DFT results

rhombohedral Hf<sub>2</sub>Zr<sub>3</sub>O<sub>10</sub> in R-3m, at p = 2.5 GPa by GGA-PBE => directionally averaged hole effective mass (harmonic mean) 0.727 m0
rhombohedral LaYAl<sub>2</sub>O<sub>6</sub> in R32 by revPBE => volume per atom 11.0 Å3/atom
HfTiSe<sub>2</sub>Te<sub>2</sub>, two-dimensional crystal, fixed HfZrSe<sub>2</sub>Te<sub>2</sub> cell by GGA-PBEsol => work function 5.20 eV
HgZnSe2 in P3m1 by PET-MAD-S 1.6 (machine-learned potential) => volume per atom 26.1 Å3/atom